Crystal, Space group, System, Functional, Remark, Density of electronic states g(E) within roughly 0.4 eV on either side of the Fermi level [states/eV per atom]
WMoN2, P63/mmc, "neutral N vacancy, 32-atom cell", PBEsol, "doubtful: the average over energy may be far from the value at the Fermi level itself, and can even change the other way", 0.386
TiZrN2, P4/mmm, -, PBE, -, 0.400
trigonal B3N2P, P3m1, "point defect Vac_B⁰ (next to 3 N), supercell size: 24 atoms", PBE, -, 0.204
orthorhombic Hf3P2, Pnma, "point defect W_Hf (site 1 of 3), substitution level 1/24", optB86b-vdW, -, 0.461